Simulation summary

According to HSE06+D3, trigonal Sn2Hf2S5Se3 [P3m1] has a computed lowest direct bandgap of 2.174 eV. At the PBEsol level, orthorhombic Al4PtCo3 [Pmmm] shows a DOS near E_F (about ±0.2 eV) of 0.417 states/eV per atom, a modulus of rigidity (Hill average) of 102.6 GPa, a polycrystalline Young's modulus (Hill) of 261.8 GPa, a Poisson's ratio from the Hill-averaged bulk and shear moduli of 0.276, a speed of sound (longitudinal, polycrystalline) of 6.343 km s⁻¹ and a v_t (polycrystal) of 3.529 km s⁻¹. According to LDA, CdZnGeSe4 [I-4] has a harmonic average of the effective mass of holes over crystal directions of 0.216 m_0. At the PBEsol level, tetragonal RuNi2Pt12 [I4/m] shows a cell volume per atom of 14.4 Å³ per atom. According to rMS-RPBEl, tetragonal AgPdHf [I4mm] has a cell volume per atom of 17.5 Å³ per atom. At the r²SCAN level, beta-Li3TaO4 [C2/c] (-3% uniaxial strain along [100]) shows an E_strained − E_unstrained of 2.964 meV/atom and a uniaxial stress σ (positive in tension) of -2.996 GPa. According to r²SCAN, orthorhombic NiPt6CoMn [Fmm2] has a magnetization M of 0.92 μ_B/atom. According to PET-OMat-S (machine-learned potential), tetragonal CuHgTa [P4/nmm] has a C11 of 170.9 GPa, a C12 of 82.80 GPa, a C13 of 65.14 GPa, a C33 of 94.21 GPa and a C44 of 3.88 GPa. According to PBEsol, monoclinic ZnSnMg2O4 [P2/m] (remark: without LO-TO splitting) has a highest Γ-point phonon frequency of 520 1/cm. According to TASK, rhombohedral CdPb3S2Se2 [R3m] has a computed lowest direct bandgap of 1.612 eV. According to BEEF-vdW, trigonal CoIrRu4 [P3m1] (uniaxial [11-20] strain of -2.4%, laterally clamped) has a DOS near E_F (about ±0.2 eV) of 0.962 states/eV per atom, a spin polarisation in the vicinity of the Fermi level of -2.01 %, a largest local spin magnetic moment μ_spin of 1.442 μB, an E_strained − E_unstrained of 14.25 meV/atom and a uniaxial stress σ (positive in tension) of -14.14 GPa. At the HSE06 level, Gd2Ni8SiGe [Immm] shows a computed VBM–CBM gap of 0.00 eV. According to PBEsol, Ru3NiCo3 [R3m] has a DOS near E_F (about ±0.2 eV) of 1.329 states/eV per atom, a spin polarisation in the vicinity of the Fermi level of -17.53 % and a largest local spin magnetic moment μ_spin of 1.483 μB. At the PBEsol level, tetragonal SnRh2Np2 [P4/mbm] (+2% [001] uniaxial strain) shows a magnetization M of 1.31 μ_B/atom. At the HSE06+D3 level, SbS2 [C2/m] shows a computed lowest direct bandgap of 2.053 eV and a harmonic average of the effective mass of holes over crystal directions of 0.491 m_0. At the r²SCAN level, tetragonal FeMn3Ti4 [I4/mmm] (-1.6% [001] uniaxial strain) shows an avg. transverse strain ε_T of 0.394 %.